r2SCAN predicts that AuMg deposited on a-Al₂O₃ (remark: a learned potential made the glass) has a work function of the metal surface exposed by separating the interface of 3.42 eV and a rigid work of separation of 1.53 J m⁻².
r2SCAN predicts that La deposited on a-Al₂O₃ (remark: a learned potential made the glass) has a work function of the metal surface exposed by separating the interface of 2.75 eV.
r2SCAN predicts that Hf₃Nb deposited on a-Al₂O₃ (remark: a learned potential made the glass) has a work function of the metal surface exposed by separating the interface of 3.48 eV and a rigid work of separation of 4.34 J m⁻².
r2SCAN gives Zr₃W deposited on a-HfO₂ (remark: a learned potential made the glass) a work function of the metal surface exposed by separating the interface of 3.39 eV and a rigid work of separation of 3.61 J m⁻².